Calculated properties

Compound  Space group  System  Method  Remark  Result
tetragonal bismuth oxyselenide  I4/mmm, #139  (101)-oriented surface, 7.5 Å thick  GGA-PBE  -  average nearest-neighbor distance 2.321 Å; film thickness measured between the outermost atomic centers 5.862 Å; shortest interatomic distance 2.162 Å
monoclinic Sc$_2$Sb$_2$SeTe$_5$  Cm, #8  (010)-oriented surface, 8.0 Å thick  GGA-PBEsol  -  average nearest-neighbor distance 2.750 Å; film thickness measured between the outermost atomic centers 7.853 Å; shortest interatomic distance 2.593 Å
WMoS2Se2  Cm  sheet, 2 layers  PBE+D3(BJ)  -  average nearest-neighbor distance 2.444 Å; thickness between the outermost atoms 9.661 Å; mean spacing of neighbouring layers 6.267 Å
TiO2  Pnma  (001) surface, 4.5 Å film  GGA-PBE  -  average nearest-neighbor distance 1.866 Å; film thickness measured between the outermost atomic centers 3.204 Å; shortest interatomic distance 1.813 Å
AgCu2AuSn2  I4mm  (100) surface, 6.3 Å film  GGA-PBE  -  average nearest-neighbor distance 2.683 Å; film thickness measured between the outermost atomic centers 4.258 Å; shortest interatomic distance 2.630 Å
FeGa3  P42/mnm  (001) surface, 13.2 Å film  GGA-PBE  doubtful  average nearest-neighbor distance 2.403 Å; film thickness measured between the outermost atomic centers 12.97 Å; shortest interatomic distance 2.332 Å
CsCNS  Pnma  (100) surface, 7.9 Å film  GGA-PBEsol  -  average nearest-neighbor distance 1.784 Å; film thickness measured between the outermost atomic centers 7.500 Å; shortest interatomic distance 1.191 Å
rhombohedral Hf$_3$Se$_5$Te  R3, #146  2D sheet, 1 monolayer  PBE+D3(BJ)  -  average nearest-neighbor distance 2.695 Å; thickness between the outermost atoms 3.432 Å; unit-cell parameter a 6.518 Å